First-principles data

Q: What does r2SCAN give for MnFeSi2 in P4/mmm, #123?
A: The log moment slope with log volume is 8.47 and the hydrostatic bulk modulus is 234 GPa.

Task: estimate the r2SCAN result for Sc2Pd5Au in Pbam, #55.
Answer: states at Fermi level with spin-orbit coupling 0.22 per eV per atom

Q: What does r2SCAN give for ScZr2Ni4Si4 in Immm, #71?
A: The resistivity times mean free path along worst axis is 39.1 ×10⁻¹⁶ Ω m².

Task: estimate the r2SCAN+rVV10 result for KYGeCl6 in P-31c.
Answer: energy above hull 41 meV/atom, cohesive energy 3.94 eV/atom and density 2.56 g/cm³